First-principles data

hexagonal W2Zr3N5 (P-6m2, No. 187), in the unit cell of W2Mo3N5 / SCAN / calculated VBM–CBM gap 0.00 eV
monoclinic InGeBi (Cm, No. 8), in the unit cell of InGeSb / OFR2 / calculated VBM–CBM gap 0.00 eV
orthorhombic SrPbHf2O6 (Imm2, No. 44), +1.5% isotropic strain within the (100) plane / MN15-L / calculated VBM–CBM gap 4.18 eV
CoCu7 (P-6m2) / r²SCAN / calculated VBM–CBM gap 0.00 eV
trigonal LaTiSbO6 (P312, No. 149) / HSE06 / calculated VBM–CBM gap 4.66 eV
chalcopyrite AgGaS2 / MN12-SX / calculated VBM–CBM gap 2.17 eV; vs lab value: band gap = 2.56 eV
tetragonal YTi2N3 (I4/mmm, No. 139), (001) biaxial strain, ε∥ = +2%, ε⊥ = 0 / TM / calculated VBM–CBM gap 0.00 eV
C16H8Br2P2O2 (P21/c) / HISS (remark: doubtful: the cells may differ in a second way, such as a distortion that only some of them made, so their differences needn't come from the stated change) / calculated VBM–CBM gap 1.65 eV
InAl3B2N6 (P3m1), at 10 GPa / rev-vdW-DF2 / calculated VBM–CBM gap 1.08 eV
trigonal TiSn3S5Te3 (P3m1, No. 156) / HSE06+D3(BJ) / calculated VBM–CBM gap 0.00 eV
monoclinic NiPd7B4 (Cm, No. 8), uniaxial strain ε = -0.8% along [001] / SOGGA / calculated VBM–CBM gap 0.00 eV
orthorhombic Ru4Cu (Immm, No. 71) / PBEsol / calculated VBM–CBM gap 0.00 eV
tetragonal K5AgO2Se (P4/mmm, No. 123) / PBEsol / calculated VBM–CBM gap 1.61 eV
orthorhombic TiRhP (Pnma, No. 62) / PBEsol / calculated VBM–CBM gap 0.00 eV
AuBi3O6 (P2/m) / HSE06 / calculated VBM–CBM gap 2.34 eV
orthorhombic Ru2TaVO8 (Imm2, No. 44) / r²SCAN / calculated VBM–CBM gap 0.00 eV
rhombohedral Ga3N2As (R32, No. 155) / optB88-vdW / calculated VBM–CBM gap 1.35 eV
orthorhombic TiCo2CuAlGa (Amm2, No. 38) / PBEsol / calculated VBM–CBM gap 0.00 eV
Cs2PtC6N6 (P-31m) / evGW@r2SCAN / calculated VBM–CBM gap 10.36 eV
tetragonal InPbTeF (P4/nmm, No. 129) / PBEsol / calculated VBM–CBM gap 0.00 eV
trigonal Gd2CN2O2 (P-3m1, No. 164), (0001) biaxial strain, ε∥ = +1.5%, ε⊥ = 0 / DD-RSH-CAM / calculated VBM–CBM gap 5.76 eV
rhombohedral Hg3Be2S5 (R3m, No. 160), uniaxially strained by -3% along [0001], zero transverse strain / PBEsol / calculated VBM–CBM gap 0.30 eV
Au4MnGa (Cmmm) / PBEsol / calculated VBM–CBM gap 0.00 eV
monoclinic MgCd3Zn2Se6 (Cm, No. 8), (001) biaxial strain, ε∥ = -1.5%, ε⊥ = 0 / sX-LDA / calculated VBM–CBM gap 1.77 eV
trigonal CoNi3Pd2 (P3m1, No. 156) / r²SCAN / calculated VBM–CBM gap 0.00 eV
C6H5BrN2 (P-1), at 4 GPa / DSH / calculated VBM–CBM gap 3.92 eV
orthorhombic Ca4AgGeN2 (Amm2, No. 38) / HSE06 / calculated VBM–CBM gap 0.00 eV
Pb7Bi3O2 (I4/mmm) / HSE06 / calculated VBM–CBM gap 0.00 eV
tetragonal LiIn3Sb2Te2 (P-4m2, No. 115) / B3LYP / calculated VBM–CBM gap 1.26 eV
CuPt-ordered Ga2PAs, P = 0.5 GPa / GW (G₀W₀@PBE) / calculated VBM–CBM gap 1.86 eV; vs lab value: GaP0.5As0.5 (alloy, F-43m) at ambient pressure: band gap = 2.05 eV
hexagonal In3AuAl3Ge2 (P-62m, No. 189), -1.2% isotropic strain within the (10-10) plane / LDA / calculated VBM–CBM gap 0.00 eV
CuPt-ordered InGaAs2 (R3m, No. 160) / r²SCAN (remark: doubtful: the gap is so narrow that the bands may be crossed or inverted) / calculated VBM–CBM gap 0.10 eV; vs lab value: Ga0.5In0.5As (alloy): band gap = 0.8 eV (polycrystal, 100 K, direct, n = 5e16 to 2.5e18 cm-3, photoconductivity)